Simulation summary

| Compound | System | Method | Shortest bond from adsorbate N to surface Y [Å] | Largest change in N-N bond length on adsorption [Å] |
|---|---|---|---|---|
| adsorbed N2 on hydroxylated bixbyite-type Y2O3(111), 3.1 bridging OH/nm² | coverage 0.52 per nm², intact | r2SCAN+rVV10 | 2.76 | 0.001 |